Simulation summary

vdW-DF2 gives TMGa adsorbed on the clean Nb(110) surface (molecular adsorbate, areal density 0.81 nm⁻²) (remark: at best metastable, as a reacted form is lower in r2SCAN+rVV10) a shortest bond from adsorbate Ga to surface Nb of 2.84 Å.